At the r2SCAN level, LaYCo6 [No. 160] shows a cobalt 3d occupation number per atom of 7.8 and a mean energy of the filled cobalt 3d states measured from the Fermi level of -2.47 eV.
At the r2SCAN+rVV10 level, KGaSe2 [No. 15] shows a mean atomic volume of 28 A^3/atom.
According to HSE06, NpO3 [No. 140] has a computed energy gap of 3.4 eV.
At the r2SCAN level, YCu2AlSi [No. 107] shows an yttrium 4d occupation number per atom of 2.2, a mean energy of the filled yttrium 4d states measured from the Fermi level of -2.40 eV, a copper 3d occupation number per atom of 9.7, a mean energy of the filled copper 3d states measured from the Fermi level of -3.65 eV, an aluminum 3p occupation number per atom of 2.5 and a mean energy of the filled aluminum 3p states measured from the Fermi level of -2.94 eV.
According to r2SCAN, Ir2Cu2Zn5 [P-1] has an iridium 5d occupation number per atom of 8.6, a mean energy of the filled iridium 5d states measured from the Fermi level of -2.54 eV, a copper 3d occupation number per atom of 9.8, a mean energy of the filled copper 3d states measured from the Fermi level of -3.03 eV, a zinc 3d occupation number per atom of 10 and a mean energy of the filled zinc 3d states measured from the Fermi level of -7.45 eV.
According to r2SCAN, ZrTa4Nb5 [P4/mmm] has a mean atomic volume of 18 A^3/atom.
At the r2SCAN level, RhSn4 [No. 142] shows a (ρλ)_max (worst transport axis) of 28.1 ×10⁻¹⁶ Ω m².
According to r2SCAN, Y3ZnGe3 [No. 12] has a main component Vzz of the EFG tensor at Zn of 1.68 ×10²¹ V/m², a η of the EFG at Zn of 0.52, an absolute value of eQV_zz/h at the zinc nucleus of 4.96 MHz and a highest ν_NQR(Zn) of 1.42 MHz.